First-principles data

formula	space group	method	remark	result
AgIn6Y	Cmmm	r²SCAN	elastically unstable	elastic tensor component C44 0.9 GPa; elastic tensor component C55 23.8 GPa; elastic tensor component C66 -13.6 GPa
InGaAl2O6	C2/c	r²SCAN	-	elastic tensor component C44 79.4 GPa; elastic tensor component C55 83.5 GPa; elastic tensor component C66 54.6 GPa; elastic tensor component C15 -31.8 GPa; elastic tensor component C25 16.2 GPa; elastic tensor component C35 -4.4 GPa
Au6InGa	P4/mmm	r²SCAN	-	elastic tensor component C11 134 GPa; elastic tensor component C12 126 GPa; elastic tensor component C13 128 GPa; elastic tensor component C33 143 GPa; elastic tensor component C44 13.3 GPa; elastic tensor component C66 9.6 GPa
Li3VO4·8H2O	P1	r2SCAN+rVV10	-	elastic tensor component C45 0.4 GPa; elastic tensor component C46 0.2 GPa; elastic tensor component C56 0.2 GPa
CrMnZn	Imm2	r²SCAN	-	elastic tensor component C11 137 GPa; elastic tensor component C12 98.1 GPa; elastic tensor component C13 37.2 GPa; elastic tensor component C22 124 GPa; elastic tensor component C23 58.3 GPa; elastic tensor component C33 191 GPa
B18Ba2Y	P4/mmm	r²SCAN	-	elastic tensor component C11 437 GPa; elastic tensor component C12 24.6 GPa; elastic tensor component C13 24.0 GPa; elastic tensor component C33 432 GPa; elastic tensor component C44 79.9 GPa; elastic tensor component C66 96.2 GPa
antiperovskite CCe3In	-	r²SCAN	-	elastic tensor component C11 126 GPa; elastic tensor component C12 22.0 GPa; elastic tensor component C44 42.1 GPa
AgAlZr	Cmcm	r²SCAN	-	elastic tensor component C11 149 GPa; elastic tensor component C12 63.3 GPa; elastic tensor component C13 95.0 GPa; elastic tensor component C22 221 GPa; elastic tensor component C23 74.0 GPa; elastic tensor component C33 175 GPa